Computed values

* Tl5I4Br in Immm: r2SCAN+rVV10 electron band mass 0.37 m₀
* Pt6AuIn in P4/mmm: r²SCAN ωp 5.69 eV, rms Fermi velocity ⟨v_F²⟩^(1/2) 4.55 ×10⁵ m/s, electrical resistivity times electron MFP 7.59 ×10⁻¹⁶ Ω m², ħω_p,min 5.59 eV, ħω_p (max) 5.74 eV, ρλ product along the best axis 7.52 ×10⁻¹⁶ Ω m²
* triclinic FeN4H10S2O8 in P-1, No. 2: r2SCAN+U+rVV10 G 20.4 GPa, Young's modulus (Y) 53.2 GPa, Poisson's ratio 0.30, mass density 2.44 g/cm³, K 41.7 GPa, A^U 1.8
* rhombohedral TlScB2O6 in R-3, No. 148: r²SCAN E(VB) − E(VB−1) 0.41 eV
* triclinic C24H16Cd2N18 in P-1, No. 2: r2SCAN+rVV10 effective mass of holes at an angle of 17° to [101] 16 m₀, effective mass of holes at an angle of 5° to [10−1] 27 m₀
* triclinic C16H36N4NiO4P2S4 in P-1, No. 2: r2SCAN+rVV10 shifted to the HSE06 gap long-wavelength index of refraction 1.68, optical permittivity ε_opt 2.84, optical constant n at 589 nm 1.71, Δn (long-wavelength limit) 0.180, birefringence value (Δn) at λ = 589 nm 0.204, Abbe's number 34
* tetragonal SnRh4FeMg2 in P4/mmm, No. 123: r²SCAN spectral reflectance R(λ) at 450 nm 56 %, spectral reflectance R(λ) at 550 nm 54 %, spectral reflectance R(λ) at 633 nm 53 %, spectral reflectance R(λ) at 650 nm 53 %
* monoclinic PtCoCl6 in C2/c, No. 15: r2SCAN+U+rVV10 shifted to the HSE06 gap nc(589 nm) 2.21, refractive index along the a axis at 589 nm 2.27, nb(589 nm) 2.28